First-principles data

Formula, System, Theory, Remark, "Intrinsic activation energy of the surface step, from the adsorbed reactant [eV]"
reaction SiOCH(CH2N(CH3)2)(CH3)* → dmap* + Si* on Ni/Si-terminated NiSi(111), dmap: 1-dimethylamino-2-propoxide, r2SCAN+rVV10//rev-vdW-DF2, "the same calculation in rev-vdW-DF2 missed its lab check; a lower path, on which other bonds change too, may exist; a much lower path may exist", 1.32
the reaction CHCHCHCHCHCHCHCH* → CHCHCHCHCHCHCCH* + H* on Cu(111), -, rev-vdW-DF2, this method missed its lab check, 1.50